Computed values

NbVWZr [F-43m], fixed TiNbVW cell | r2SCAN+D3(BJ) | density of electronic states g(E) within roughly 0.2 eV on either side of the Fermi level 1.283 states/eV per atom | Fermi velocity averaged over the Fermi surface 4.672 10⁵ m/s | direction-averaged Drude plasma frequency 7.413 eV | ρ × λ (directional average) 4.836 10⁻¹⁶ Ω m²